Computed values

Y3PdCd2 in P4/mmm by r2SCAN meta-GGA → density of states within about 0.2 eV of the Fermi energy 0.685 states/eV per atom
Y2Ni3ZnGe4 in P-4m2 by r2SCAN+rVV10 → density of states within about 0.2 eV of the Fermi energy 0.343 states/eV per atom